Computed values

monoclinic TiGeSi2O8 (C2)
functional: r2SCAN meta-GGA
remark: doubtful: the cell and its end members may not have kept one structure
energy of mixing from GeSiO4 and TiSiO4 in the C2221 structure: 9.946 meV/atom